Simulation summary

Formula  Method  Remark  log_10[k(25 °C)/s⁻¹] for crossing the sheet-penetration barrier from the site where it lands  log_10[k(400 °C)/s⁻¹] for crossing the sheet-penetration barrier from the site where it lands
one Br atom on free-standing graphene with a six-atom hole (one ring) whose 6 rim atoms are replaced by N  transition-state theory on RPBE-D3(0) on r²SCAN+rVV10 geometries  not checked against measurements; rough, by a factor of ten or more; no tunnelling  2.2  7.7